Calculated properties

rhombohedral PbSiGe<sub>2</sub> (R3m), neutral interstitial Ge, 28 atoms/cell by GGA-PBE => density of states within about 0.4 eV of the Fermi level 0.258 states/eV per atom